DFT results

a free-standing (100) film of 6 cation layers cut from monoclinic (P21/c) HfO2, with 1 HCl taken up on each face per 27 Å² cell by r2SCAN+rVV10 (remark: not checked against measurements) -> tensile (+) or compressive (−) surface stress along the cell's 5.18 Å axis -0.79 N/m, surface stress perpendicular to the 5.18 Å cell edge (tensile positive) -0.83 N/m, magnitude of the shear component of the surface stress along the 5.18 Å axis 0.00 N/m